DFT results

compound & space group & case & theory & distance from the W atom to its nearest neighbour, Se (charge 0) [Å] & displacement of the W atom from the lattice site (charge 0) [Å] & distance from the W atom to its nearest neighbour, Se (charge -1) [Å] & displacement of the W atom from the lattice site (charge -1) [Å] \\
\hline
MgZnSe2 & P-4m2 & W on Zn's site, an ordered alloy & r2SCAN+rVV10 & 2.50 & 0.40 & 2.57 & 0.62 \\